AgCu2VSe4 (P-42m, tetragonal) by r²SCAN → refractive index n_⊥ for polarisation normal to c 2.714, n_c 2.572
Sc3AlO6 (Cmc21, orthorhombic) by r²SCAN → refractive index n_a (E ∥ a) 2.056, refractive index for polarisation parallel to the b-axis 2.023, n_c 2.052
Ga2AlSb3 (I-4m2, tetragonal) by r²SCAN and r²SCAN+rVV10 → refractive index n_⊥ for polarisation normal to c 3.629, n_c 3.622
SrLa2Se4 (I-42d, tetragonal) by r²SCAN and r²SCAN+rVV10 → refractive index n_⊥ for polarisation normal to c 2.730, n_c 2.717
AgGaSnSe4 (I-4, tetragonal) by r²SCAN → refractive index n_⊥ for polarisation normal to c 2.762, n_c 2.781
ZnAlBS4 (I-4, tetragonal) by r²SCAN → refractive index n_⊥ for polarisation normal to c 2.267, n_c 2.274
Al3O3(PO4) (R3m, rhombohedral) by r²SCAN → refractive index n_⊥ for polarisation normal to c 1.669, n_c 1.660
Ba4BiPO (I4mm, tetragonal) by r²SCAN and r²SCAN+rVV10 → refractive index n_⊥ for polarisation normal to c 2.862, n_c 2.774
HfZrSeS5 (Pm) by r²SCAN → refractive index n for polarisation along θ = 3° from z, φ = 180° from x 2.331, refractive index for polarisation parallel to the b-axis 2.881, refractive index n for polarisation along θ = 87° from z, φ = 0° from x 2.893
Pr4NS3Cl3 (P63mc, hexagonal) by r²SCAN → refractive index n_⊥ for polarisation normal to c 2.263, n_c 2.363
InTe (P-6m2, hexagonal) by r²SCAN and r²SCAN+rVV10 → refractive index n_⊥ for polarisation normal to c 2.960, n_c 2.851
ZnGaAlTeSe3 (P1, triclinic) by r²SCAN → refractive index n for polarisation along θ = 81° from z, φ = −43° from x 2.569, refractive index n for polarisation along θ = 58° from z, φ = 52° from x 2.594, refractive index n for polarisation along θ = 33° from z, φ = −147° from x 2.621
MgCdTe2 (Pm, monoclinic) by r²SCAN → refractive index n for polarisation along θ = 80° from z, φ = 0° from x 2.360, refractive index n for polarisation along θ = 10° from z, φ = 180° from x 2.433, refractive index for polarisation parallel to the b-axis 2.506
LiNbO3-type ZnTiO3 (R3c, rhombohedral) by r²SCAN → refractive index n_⊥ for polarisation normal to c 2.398, n_c 2.255
TiP2S6 (R3, rhombohedral) by r²SCAN → refractive index n_⊥ for polarisation normal to c 2.932, n_c 2.290
K3WO(SH)S3 (Pmn21, orthorhombic) by r²SCAN → refractive index n_a (E ∥ a) 1.872, refractive index for polarisation parallel to the b-axis 1.868, n_c 1.764